With HSE06 on r²SCAN geometries, we obtain for an O atom (bonded to 2 Ga and 2 Zn; 2.87 Å from the defect) at interstitial H (charge +1; as a hydroxyl; nearest metals Ga at 2.4 Å, Ga at 2.5 Å, Ga at 2.9 Å, Ga at 3.0 Å and Ga at 3.0 Å) in amorphous oxide of Ga and Zn in the atomic ratio 5:1 (remark: such values missed their lab check; a learned potential made the glass; the sign means little, as η is near 1) a ¹⁷O quadrupole coupling constant (C_Q) of 2.27 MHz.

Calculations on an O atom (bonded to 1 In, 1 Ga and 2 Zn; 2.78 Å from the defect) at an O vacancy with one H 2.7 Å away (charge -1; as H on metal; the missing O was bonded to 1 In and 3 Zn; the metals nearest to the vacant site are In at 1.4 Å, Zn at 2.2 Å, Zn at 2.4 Å, Zn at 3.0 Å and In at 3.2 Å) in InGaZnO<sub>4</sub> (amorphous) with LAK on r²SCAN geometries (remark: such values missed their lab check; a learned potential made the glass; metals trap two of the electrons, and in HSE06 such forms are almost never as stable as charge +1; includes a lasting rearrangement of the glass) yield a ¹⁷O quadrupole coupling constant (C_Q) of 3.44 MHz.

With r²SCAN, we obtain for an O atom (bonded to 2 In and 2 Zn; 3.06 Å from the defect) at interstitial H (charge +1; as a hydroxyl; nearest metals Zn at 2.4 Å, In at 2.6 Å, Zn at 2.8 Å, In at 2.9 Å and In at 2.9 Å) in amorphous oxide of In and Zn in the atomic ratio 2:1 (remark: such values missed their lab check; a learned potential made the glass) a ¹⁷O quadrupole coupling constant (C_Q) of -1.30 MHz and an electric-field-gradient (EFG) asymmetry η of 0.22.

With LAK on r²SCAN geometries, we obtain for an O atom (bonded to 2 In and 2 Ga at 1.82 to 2.59 Å) in amorphous In-Ga-Zn oxide (In:Ga:Zn = 2:3:1) (defect-free, quenched sample 8) (remark: such values missed their lab check; a learned potential made the glass) a ¹⁷O quadrupole coupling constant (C_Q) of -3.95 MHz.